Calculated properties

At the HSEsol level, ZnCs2Sb2Te5 (space group P2_1/m) shows a formation energy from the elements of -0.59 eV per atom.
According to DFT-r2SCAN, Sn5Ge4 (space group C2/m) has a net magnetic moment μ of 0.00 μB per atom.
At the DFT-r2SCAN level, the CsCl-type BeTi (221) surface shows a surface formation energy of 2.78 J/m².
At the rev-vdW-DF2 level, TiNF (space group P3m1) shows a mean atomic volume of 12.7 Å³ per atom.
At the r2SCAN+rVV10 level, Mg3Ba2O5 (space group Cmc2_1) shows a net magnetic moment μ of 0.00 μB per atom.
According to DFT-r2SCAN, RhMo4B4 (space group C2/m) has a ρ_calc of 9.08 g/cm^3, a signed distance to the hull of all other phases (positive above) of 29 meV atom⁻¹, a cohesive energy of 6.32 eV per atom and a D(EF) of 0.49 per eV per atom.
At the DFT-r2SCAN level, Ir2CaO5 (space group C2/m) shows a maximum local magnetic moment of 0.65 Bohr magnetons, a spontaneous magnetization of 0.00 T, an absolute spin polarisation at the Fermi level of 0.00 % and a magnetic energy difference ΔE = E_other − EFM (lowest-energy other order) of -11 meV per magnetic atom.
According to DFT-r2SCAN, Cu4Ca5S7 (space group P6_3/mmc) has a formation energy from the elements of -1.60 eV per atom.
At the DFT-r2SCAN level, PtZnO2 (space group Pbcm) shows a computed smallest valence-to-conduction band separation at the same k-point of 1.83 eV.
According to DFT-r2SCAN, AgYS2 (space group R-3m) has a mean atomic volume of 21.4 Å³ per atom.
At the r2SCAN+rVV10 level, TaZn2Y2N5 (space group P2_1/m) shows a computed bandgap of 2.12 eV.
According to r2SCAN+U, VNi3O5 (space group P2_1/m) has a maximum local magnetic moment of 1.69 Bohr magnetons, a spontaneous magnetization of 0.00 T and a magnetic energy difference ΔE = E_other − EFM (lowest-energy other order) of -56 meV per magnetic atom.